Simulation summary

crystal & case & functional & remark & lower limit of log10 of the uptake-rate ratio Ru(0001)/SiOCH at 150 °C & upper limit of log10 of the uptake rate on Ru(0001) over that on SiOCH at 150 °C \\
\hline
bare Ru(0001) versus methylated amorphous SiO2 (a model of SiOCH), with 2.8 Si-CH3 and 1.4 OH per nm² & initial uptake of bis(ethylcyclopentadienyl)ruthenium after the inhibitor hexafluoroacetylacetone (enol) (100 Pa; a layer with a one-molecule gap in each cell wherever it stays), precursor at 10 Pa & transition-state theory on rev-vdW-DF2//r2SCAN+rVV10 (no better than guessing on published processes) & this method missed its lab check on sticking probabilities; first steps on ideal surfaces, not a film's selectivity; one patch of a glass that a learned potential made; the limits are for a further step that takes 1 s or no time; the slab may have a lower form; this approach missed its lab check on selectivity; uptake on Ru(0001) may be too high; uptake on SiOCH may be too high & 19.1 & 22.0 \\